OFR2 predicts that neutral antisite Zn on the As sublattice (next to 1 Hf, 2 La and 3 Zn) in monoclinic LaZnHfAs3 (#11) (simulation box of 24 atoms) has a DOS near EF (about ±0.4 eV) of 0.267 states/eV per atom.
r2SCAN+rVV10 predicts that Pt substituting for Rh in ScMnRh2 (P4/mmm) (1 in 16) has a DOS near EF (about ±0.4 eV) of 0.399 states/eV per atom, a spin polarization ratio near the Fermi energy of 30.37 %, a total spin moment ms of the cell of 35.75 Bohr magnetons and a max. atomic spin moment ms of 4.030 Bohr magnetons.
r2SCAN+rVV10 predicts that In at the Ga position in cubic Ir2ZnGa (#225) (1 out of 8) has a DOS near EF (about ±0.4 eV) of 0.280 states/eV per atom.
r2SCAN+SOC predicts that a neutral Pt vacancy in Ti2RhPtCu2Al2 (P-4m2) (32-atom cell) has a DOS near EF (about ±0.4 eV) of 0.589 states/eV per atom.
PBEsol gives tetragonal FePt2Ni (#123) a DOS near EF (about ±0.4 eV) of 0.957 states/eV per atom, a spin polarization ratio near the Fermi energy of -50.98 % and a max. atomic spin moment ms of 3.178 Bohr magnetons.
r2SCAN+D3(BJ)+SOC gives neutral antisite Sb on the Cu sublattice in monoclinic Ti5CuSb2 (#15) (simulation box of 32 atoms) a DOS near EF (about ±0.4 eV) of 0.934 states/eV per atom.
HSE06 predicts that Sn at the Ga position in hexagonal Mg2Cu3Ga (#194) (1 out of 6) has a DOS near EF (about ±0.4 eV) of 0.214 states/eV per atom.
HISS gives cubic Ag3AsO4 (#218) a DOS near EF (about ±0.4 eV) of 0.000 states/eV per atom.
r2SCAN predicts that a neutral Rh-site vacancy (site 1 of 3) in tetragonal Sr2IrRh4Sb3 (#115) (simulation box of 30 atoms) has a DOS near EF (about ±0.4 eV) of 0.676 states/eV per atom.
HSE06 gives Ir at the Nb position (6-fold site) in tetragonal Nb3Si2 (#127) (with 16.7% iridium) (remark: doubtful: the average over energy may be far from the value at the Fermi level itself, and can even change the other way) a DOS near EF (about ±0.4 eV) of 0.453 states/eV per atom.
vdW-DF-cx predicts that Na substituting for Hf (6-fold site) in Hf3Si2 (P4/mbm) (1 in 18) has a DOS near EF (about ±0.4 eV) of 0.633 states/eV per atom.
optB88-vdW gives cubic Y2Ir2O7 (#227) a DOS near EF (about ±0.4 eV) of 0.432 states/eV per atom.
r2SCAN+SOC gives a neutral Al-site vacancy in trigonal Mg3ZnAl3Ge2 (#157) (simulation box of 27 atoms) a DOS near EF (about ±0.4 eV) of 0.248 states/eV per atom.
PBEsol gives orthorhombic MoCoGe4 (#26) a DOS near EF (about ±0.4 eV) of 0.420 states/eV per atom.
WC predicts that a neutral C-site vacancy (next to 3 Si and 1 Sn) in trigonal SnSi3C2Ge2 (#156) (simulation box of 32 atoms) has a DOS near EF (about ±0.4 eV) of 0.186 states/eV per atom.
AM05 predicts that a neutral Ge-site vacancy (site 2 of 6) in trigonal PbSi5Ge6 (#156) (simulation box of 36 atoms) has a DOS near EF (about ±0.4 eV) of 0.180 states/eV per atom.
r2SCAN gives Fe at the Pt position (site 3 of 3) in trigonal TiVPt3Si5 (#156) (1 out of 9) a DOS near EF (about ±0.4 eV) of 0.468 states/eV per atom.
MS-PBEl gives trigonal Co2AlSi2 (#164) a DOS near EF (about ±0.4 eV) of 0.324 states/eV per atom.
HSE06 predicts that Pt at the Cu position in hexagonal CaCu2Si (#194) (1 out of 16) has a DOS near EF (about ±0.4 eV) of 0.269 states/eV per atom.
rMS-RPBEl gives tetragonal Y3TaPd12 (#123) a DOS near EF (about ±0.4 eV) of 0.351 states/eV per atom.
r2SCAN gives neutral antisite Ga on the Rh sublattice (5-fold site) in tetragonal Y2Rh3GaGe4 (#115) (simulation box of 30 atoms) a DOS near EF (about ±0.4 eV) of 0.370 states/eV per atom.
r2SCAN+D3(BJ) gives a neutral La-site vacancy in monoclinic LaI2 (#8) (simulation box of 36 atoms) a DOS near EF (about ±0.4 eV) of 0.665 states/eV per atom.
HSE06 gives Mo at the Al position in Zr3AlC2 MAX phase (#194) (1 out of 6) a DOS near EF (about ±0.4 eV) of 0.265 states/eV per atom.
r2SCAN+SOC predicts that Ti at the vanadium position (site 3 of 3) in rhombohedral Hf2Ta2V3C7 (#160) (with 16.7% titanium) has a DOS near EF (about ±0.4 eV) of 0.337 states/eV per atom.